clean (110) surface of tungsten, reaction ZrCl4 → ZrCl3* + Cl* at a full inhibitor layer of aniline (bound by aniline → C6H6N* + ½ H2; 2.0 per nm²), less one molecule per cell,, 1.48 nm² surface unit cell, gas-phase pressure of 10 Pa by transition-state theory on r2SCAN+rVV10 (remark: not checked against measurements; with estimated vibrations) => Arrhenius activation energy of the surface reaction starting from the adsorbed state at 250 °C 0.28 eV, log10 of the attempt frequency for reaction from the adsorbed state in s⁻¹ at 250 °C 13.1, log10 of the surface reaction rate constant relative to the adsorbed state, k in s⁻¹, T = 250 °C 10.4, log10 of the backward rate constant (s⁻¹) at 250 °C 12.5, log10 of the forward rate per site in s⁻¹ at 250 °C, ignoring the reverse reaction 4.2
a-SiO2 slab with 4.1 surface OH per nm², reaction C3H9Si* + H2O → C3H10OSi + H* at a full inhibitor layer of (dimethylamino)trimethylsilane (bound by SiMe3(NMe2) + H* → SiC3H9* + C2H7N; 2.8 per nm²), 1.45 nm² surface unit cell, gas-phase pressure of 10 Pa by transition-state theory on HSE06-D3(BJ)//r2SCAN+rVV10 (remark: r2SCAN+rVV10 missed its lab check on layers' densities and losses; one patch of a glass that a learned potential made; the slab has a lower form) => Arrhenius activation energy of the surface reaction starting from the adsorbed state at 250 °C 1.73 eV, log10 of the surface reaction rate constant relative to the adsorbed state, k in s⁻¹, T = 250 °C -5.2, log10 of the backward rate constant (s⁻¹) at 250 °C -1.8, log10 γ (γ = reaction probability per collision) at 250 °C -16.7
clean (111) surface of copper, reaction [C4H9O3P]H* + MoCl5 → [C4H9O3P]MoCl4* + HCl at a full inhibitor layer of butylphosphonic acid (bound by BuPO3H2 → PC4H10O3* + ½ H2; 5.4 per nm²), 1.48 nm² surface unit cell, gas-phase pressure of 10 Pa by transition-state theory on r2SCAN+rVV10 (remark: not checked against measurements; from a constrained structure, not a true saddle; the adsorbed precursor is ionized, so this holds only at about one per cell; with estimated vibrations) => Arrhenius activation energy of the surface reaction starting from the adsorbed state at 400 °C 3.44 eV, log10 of the attempt frequency for reaction from the adsorbed state in s⁻¹ at 400 °C 12.7, log10 of the surface reaction rate constant relative to the adsorbed state, k in s⁻¹, T = 400 °C -13.0
amorphous Si3N4 with 4.3×10¹⁴ cm⁻² NH2 and 4.3×10¹⁴ cm⁻² NH, reaction NH2* + Hacac → acac* + NH3 (Hacac = acetylacetone (enol)), 1.16 nm² surface unit cell, gas-phase pressure of 10 Pa by transition-state theory on r2SCAN+rVV10 (remark: this method missed its lab check on sticking probabilities; a higher saddle may lie on the way; an upper limit; its edge-sharing tetrahedra may be unusually reactive; one patch of a glass that a learned potential made; the slab has a lower form) => Arrhenius activation energy of the surface reaction starting from the adsorbed state at 250 °C 0.83 eV, log10 of the attempt frequency for reaction from the adsorbed state in s⁻¹ at 250 °C 11.6, log10 of the surface reaction rate constant relative to the adsorbed state, k in s⁻¹, T = 250 °C 3.6, log10 γ (γ = reaction probability per collision) at 250 °C -8.0
clean (0001) surface of ruthenium, reaction Hf(NMe2)4 → C8H23HfN4* + H* (by C-H scission; Hf(NMe2)4 = tetrakis(dimethylamido)hafnium) at a full inhibitor layer of bis(dimethylamino)dimethylsilane (bound by SiMe2(NMe2)2 → SiC6H17N2* + ½ H2; 1.9 per nm²), less one molecule per cell,, 1.57 nm² surface unit cell, gas-phase pressure of 10 Pa by transition-state theory on optB88-vdW//r2SCAN+rVV10 (remark: not checked against measurements; an unconfirmed saddle; with estimated vibrations) => Arrhenius activation energy of the surface reaction starting from the adsorbed state at 250 °C 0.74 eV, log10 of the surface reaction rate constant relative to the adsorbed state, k in s⁻¹, T = 250 °C 1.5, log10 of the backward rate constant (s⁻¹) at 250 °C 2.7, log10 γ (γ = reaction probability per collision) at 250 °C -5.7
clean TiN(100), reaction RuCp2 → C10H9Ru* + H* (by C-H scission, on the surface's metal atoms; RuCp2 = bis(cyclopentadienyl)ruthenium) at a full inhibitor layer of acetic acid (bound by AcOH → C2H3O2* + ½ H2; 5.6 per nm²), less one molecule per cell,, 1.78 nm² surface unit cell, gas-phase pressure of 10 Pa by transition-state theory on rev-vdW-DF2//r2SCAN+rVV10 (remark: not checked against measurements; from a constrained structure, not a true saddle; with estimated vibrations) => Arrhenius activation energy of the surface reaction starting from the adsorbed state at 250 °C 1.40 eV, log10 of the surface reaction rate constant relative to the adsorbed state, k in s⁻¹, T = 250 °C -0.7, log10 γ (γ = reaction probability per collision) at 250 °C -10.1
clean (111) surface of iridium, reaction BuSH → SBu* + H* (by S-H scission; BuSH = butanethiol), 1.02 nm² surface unit cell, gas-phase pressure of 10 Pa by transition-state theory on optB88-vdW//r2SCAN+rVV10 (remark: r2SCAN+rVV10 missed its lab check on sticking probabilities) => Arrhenius activation energy of the surface reaction starting from the adsorbed state at 250 °C 0.16 eV, log10 of the surface reaction rate constant relative to the adsorbed state, k in s⁻¹, T = 250 °C 11.4, log10 of the backward rate constant (s⁻¹) at 250 °C 4.4, log10 γ (γ = reaction probability per collision) at 250 °C 0.0
a-Al2O3 slab with 7.2 surface OH per nm², reaction [C6H5S]* + MoO2Cl2 → Cl* + [C6H5S]MoO2Cl at a full inhibitor layer of benzenethiol (bound by PhSH + OH* → C6H5S* + H2O; 2.7 per nm²), 1.11 nm² surface unit cell, gas-phase pressure of 10 Pa by transition-state theory on rev-vdW-DF2//r2SCAN+rVV10 (remark: not checked against measurements; from a constrained structure, not a true saddle; one patch of a glass that a learned potential made; the slab has a lower form; with estimated vibrations) => Arrhenius activation energy of the surface reaction starting from the adsorbed state at 400 °C 0.29 eV, log10 of the surface reaction rate constant relative to the adsorbed state, k in s⁻¹, T = 400 °C 11.0, log10 of the backward rate constant (s⁻¹) at 400 °C 9.2, log10 γ (γ = reaction probability per collision) at 400 °C -0.2